According to r2SCAN meta-GGA, a Ga atom (bonded to 4 O and 1 H; to 4 O without the defect; 1.80 Å from the defect) at an O vacancy holding one H (charge +1; as H on metal; the missing O was bonded to 1 In and 2 Zn; nearest metals Zn at 1.8 Å, In at 2.2 Å, Zn at 2.3 Å, In at 2.8 Å and Ga at 3.1 Å) in amorphous phase of InGaZnO4 (270 K/ps quench) (remark: such values missed their lab check; a learned potential made the glass; includes a lasting rearrangement of the glass) has a ⁷¹Ga NMR quadrupolar coupling parameter C_Q of -21.5 MHz and an asymmetry parameter of the nuclear quadrupole interaction of 0.65.